Compound; Symmetry; Case; Theory; Remark; Result
rock-salt magnesium oxide; -; Mg-site B next to Mg-site Al (B_{Mg}–Al_{Mg}); r2SCAN; "Al_Mg–B_Mg(-1) has rearranged away from the named sites; Al_Mg–B_Mg can rearrange into a lower defect"; "metastable charge-state transition level (−/0) referenced to the VBM 4.82 eV; metastable charge-state transition level (2−/−) referenced to the VBM 5.57 eV"
Pb₂K₆O₅(101) surface; P1̄; terminated by KPbO over O; r2SCAN; -; "occupied surface-state energy referenced to the valence band top 0.57 eV; surface LUMO depth below the bulk conduction band minimum 0.83 eV; mean of the two principal surface stresses (tension positive) 0.2 N/m"
Bi2MnSe4; C2/m; (101) surface, ending in Se over Se and Se; r2SCAN+rVV10; -; "surface LUMO depth below the bulk conduction band minimum 0.38 eV; mean of the two principal surface stresses (tension positive) 0.3 N/m"
Ba2Sc2(B2O5)(BO3)2; C2/c; Ba vacancy; r2SCAN with HSE06 band edges; further charges may be stable; emission linewidth at room temperature for electron capture by the -1 charge state 0.87 eV
IrSb2; P21/c; Sb vacancy, site 4e at 0.35 0.13 0.62; r2SCAN with HSE06 band edges; further charges may be stable; "number of singly occupied orbitals in the 0 charge state 1; number of singly occupied orbitals in the -1 charge state 0.00; number of singly occupied orbitals in the -2 charge state 1"
wurtzite gallium nitride; -; diffusion of interstitial Pt, q=0; HSE06; -; migration energy in the (0 0 1) plane 1.16 eV
Ba2Fe2N3; Cmce; (100) surface, ending in half a plane of Ba over Fe2N3; r2SCAN; -; outward shift δz of outer Ba atoms with respect to mid-slab -0.83 Å
NbZr₄C₅(101) surface; I4/mmm; terminated by C over Nb; r2SCAN; -; E_vac − EF 4.6 eV
wurtzite zinc oxide; P6₃mc; O-site S next to Zn-site Na (S_{O}–Na_{Zn}); HSE06; a level of Na_Zn may be missing; association energy (Na_{Zn}′ + S_{O}× → (Na_{Zn}–S_{O})′, energy cost of separating the pair) -0.17 eV
wurtzite aluminum nitride; P6₃mc; Al-site Sc next to N-site C (Sc_{Al}–C_{N}); HSE06; C_N–Sc_Al(+4) may not be converged; "charge-state transition level (3+/4+) referenced to the VBM 0.27 eV; charge-state transition level (3+/4+) under the CBM 5.33 eV"
CsCl-type LaIn; Pm-3m; (100) surface, ending in La over In; r2SCAN; -; E_vac − EF 3.0 eV
orthorhombic silver indium sulfide; -; In-site vacancy (V_{In}); HSE06; further charges may be stable; "charge-state transition level (+/3+) referenced to the VBM 0.37 eV; charge-state transition level (+/3+) under the CBM 1.23 eV; charge-state transition level (−/+) referenced to the VBM 0.70 eV; charge-state transition level (−/+) under the CBM 0.90 eV; charge-state transition level (3−/−) referenced to the VBM 1.59 eV; charge-state transition level (3−/−) under the CBM 0.01 eV"